Simulation summary

Q: What does rev-vdW-DF2 give for the band of the rock of CH3 bonded to Si (mixed with the antisymmetric Si-C stretch of CH3 bonded to Si; motion of the slab's own bonds; the 3rd highest in wavenumber of 3 such; 2 modes per cell) at the reacting site before the step O-SiMe3* + SiH2Cl2 → O-SiH2Cl* + SiMe3Cl (earlier: SiMe3(NMe2) binds at O-H and loses NMe2 as HNMe2) on (101) surface of α-cristobalite SiO2 with 4.9 Q³ silanols/nm² (simulation cell of 1.6 nm²) (remark: not checked against measurements; less sure, as it couples to atoms that were held)?
A: The infrared intensity (per cell, field normal to the surface) is 0.2 km/mol.

Q: What does r2SCAN+rVV10 give for the band of the twist of NH2 bonded to Hf and Si (mixed with the rock of NH2 bonded to Hf and Si; the lower in wavenumber of 2 such; one mode per cell) at the reacting site before the step N-HfCl2(NH2)* + NH3 → N-HfCl(NH2)2* + HCl (earlier: HfCl4 binds at N-H and loses Cl as HCl, then NH3 replaces the grafted group's Cl with NH2, releasing HCl) on β-Si3N4(0001) with 6.0 NH2 and 6.0 NH per nm² (1.5 nm² cell) (remark: not checked against measurements)?
A: The infrared intensity (per cell, field normal to the surface) is 0.6 km/mol.

Task: estimate the DFT-PBEsol result for the band of the umbrella of SnH3 bonded to Si (one mode per cell) at the reacting site after the step SnH4(g) → SnH3* + H* (at two bonded surface atoms (bare Si and bare Si)) on Si(110) covered with hydrogen except at the reacting site (simulation cell of 1.3 nm²) (remark: not checked against measurements; the product may have lower forms).
Answer: infrared intensity (per cell, field normal to the surface) 95 km/mol

Q: What does r2SCAN+rVV10 give for the band of the O-H stretch of hydrogen-bonded OH bonded to Ga and In (the lower in wavenumber of 2 such; one mode per cell) at the reacting site after the step O-H* + O-WF5* → (O)2WF4* + HF (earlier: WF6 binds at O-H and loses F as HF) on amorphous InGaZnO4 with 6.9 OH per nm² (1.2 nm² cell) (remark: not checked against measurements; one small patch, and a learned potential made the glass; the product may have lower forms)?
A: The infrared intensity (per cell, field normal to the surface) is 18 km/mol.

Q: What does DFT-PBEsol give for the band of the O-H stretch of hydrogen-bonded OH bonded to two Hf (the highest in wavenumber of 3 such; one mode per cell) at the reacting site after the step O-H* + TiCl4 → O-TiCl3* + HCl on hydroxylated (-111)-oriented monoclinic HfO2 surface with 2.3 × 10¹⁴ terminal and 2.3 × 10¹⁴ bridging OH per cm² (simulation cell of 1.3 nm²) (remark: not checked against measurements; the product may have lower forms; rough, from few k-points)?
A: The infrared intensity (per cell, summed over both in-plane directions) is 1000 km/mol.